{"compound": "BaAg2Bi2", "space_group": "P-1", "system": "In on the Ag site (In_Ag) (6-fold site), 1 of 12 replaced", "method": "r²SCAN", "substitution energy E_sub [eV]": -0.19}
{"compound": "VCr2(0 0 1) slab", "space_group": "I4/mmm", "system": "t_film = 8.6 Å", "method": "r²SCAN", "remark": "doubtful", "DOS near EF (about ±0.2 eV) [states/eV per atom]": 0.625, "degree of spin polarisation around EF [%]": 3.28, "largest single-site spin moment (m_max) [μB]": 2.970}
{"compound": "Ta2NbWS8", "space_group": "P-6m2", "method": "r2SCAN+D3(BJ)", "DOS near EF (about ±0.4 eV) [states/eV per atom]": 0.483}
{"compound": "Cr3As", "space_group": "Pm-3n", "system": "neutral interstitial C (C_i), 32-atom supercell, elemental reference states", "method": "rev-vdW-DF2", "remark": "doubtful: it includes the strain energy of another functional's geometry", "energy of formation [eV]": 4.07}
{"compound": "NbAu2Ag", "space_group": "R3m", "method": "HSE", "remark": "doubtful: it includes the strain energy of another functional's geometry", "formation energy from the elements [eV per atom]": 0.00}
{"compound": "Ag2ZnSiS4", "space_group": "Pc", "system": "Mg on the Ag site (Mg_Ag) (site 1 of 2), 1 of 8 replaced", "method": "HSE", "computed widest band gap in the vicinity of the Fermi level [eV]": 2.856, "computed energy of the lowest unoccupied state relative to the highest occupied state [eV]": 0.000, "experiment": "undoped Ag2ZnSiS4 (Pc): optical gap = 3.28 eV"}
{"compound": "WMo3Se4Te4", "space_group": "Pmm2", "system": "Ta substituting for Mo (site 3 of 3), 1 in 6", "method": "AK13", "total magnetization of the cell [μB]": 1, "largest single-site spin moment (m_max) [μB]": 0.472}
{"compound": "La3Ag2Zn", "space_group": "P4/mmm", "system": "(110) surface, 7.9 Å film", "method": "WC", "remark": "doubtful: it includes the strain energy of another functional's geometry", "surface energy γ [J/m²]": 1.06}